Task: estimate the SevenNet-l3i5+D3(BJ) (machine-learned potential) result for Li₂CdGeSe₄ [I-42m].
Answer: shear modulus (Hill average) 11.94 GPa, Young's modulus (Hill average) 32.50 GPa, elastic constant C11 51.80 GPa, elastic constant C12 38.09 GPa, elastic constant C13 32.77 GPa and elastic constant C33 44.45 GPa